First-principles data

r²SCAN+rVV10 gives TiP$_2$O$_6$F$_2$ (space group P-3m1) a ΔE(VB1–VB2) of 0.41 eV. r²SCAN+rVV10 predicts that Ba$_6$SeS$_5$ (space group C2/m) has a ΔE(VB1–VB2) of 0.00 eV.